Q: What does r2SCAN with HSE06 band edges give for chromium on the magnesium site (CrMg) in cubic ordered Mg₀.₁₂₅Zn₀.₈₇₅Se (F4̄3m, #216) (optimal growth conditions for forming the defect)?
A: The formation energy with Fermi level at valence band top (charge +2) is -0.35 eV, the formation energy with Fermi level at valence band top (charge +1) is -0.17 eV, the formation energy with Fermi level at valence band top (charge 0) is 0.77 eV and the formation energy with Fermi level at valence band top (charge -1) is 2.95 eV.